DFT results

| crystal | space group | system | method | result | measured |
|---|---|---|---|---|---|
| Cd2SnGeP4 | I-4 | +3.6% biaxial strain in the (100) plane, other dimensions held | DD-RSH-CAM+SOC | calculated minimum direct energy gap 0.868 eV | - |
| BeSe | No. 136 | [001] axis strained by +2%, remaining dimensions unchanged | HSE06 hybrid DFT | calculated minimum direct energy gap 4.090 eV; E_strain 3.410 meV/atom; stress along the uniaxial loading direction (positive for tension) 3.106 GPa | unstrained BeSe (zincblende, F-43m): smallest direct gap = 5.5 eV (direct gap at zone centre) |
| NaAgPtH6 | No. 149 | - | HSE06 hybrid DFT | calculated minimum direct energy gap 3.955 eV | - |
| ordered LiMg0.5Hg0.5N | No. 160 | - | HSE06 hybrid DFT | calculated minimum direct energy gap 0.346 eV | - |
| Ca3GaAsO3 | No. 194 | - | HSE06 hybrid DFT | calculated minimum direct energy gap 1.553 eV | - |
| Cs2LiSbBr6 | Fm-3m | - | evGW0@PBEsol | calculated minimum direct energy gap 4.274 eV | - |
| LiTlGeF6 | P312 | - | r2SCAN meta-GGA | calculated minimum direct energy gap 5.686 eV | - |
| ordered Zn0.75Cd0.25S0.25Se0.5Te0.25 | No. 1 | under uniaxial strain of +0.8% in the [001] direction | HSE06 hybrid DFT | calculated minimum direct energy gap 1.981 eV | - |
| In2Al2NP3 | No. 5 | in the Ga2Al2NP3 lattice | DD-RSH-CAM | calculated minimum direct energy gap 1.369 eV | - |
| Al4CO4 | No. 36 | under uniaxial strain of -2% in the [010] direction | DD-RSH-CAM | calculated minimum direct energy gap 6.790 eV | - |
| ordered Mg0.75Zn0.25O | No. 121 | - | r2SCAN+D3(BJ) | calculated minimum direct energy gap 3.430 eV | - |
| MgAl2GeN4 | I-42m | +1.5% biaxial strain in the (100) plane | MN15 | calculated minimum direct energy gap 6.092 eV | - |